Simulation summary

Task: estimate the HSE06 result for a C DB backed by three Si atoms near the 4H-SiC(11-20)/SiO2 interface (interface 1, depth 0.9 Å on the 4H-SiC side) (remark: one site in one model; this method failed its lab check).
Answer: Fermi level above the 4H-SiC VBM at which charge states 0 and -1 have equal formation energy 1.88 eV, (0/-1) level below E_C of 4H-SiC 1.25 eV, thermodynamic charge-state transition energy (0/-1) measured from the valence band top of amorphous SiO2 4.29 eV and E_c − E(0/-1), amorphous SiO2 3.19 eV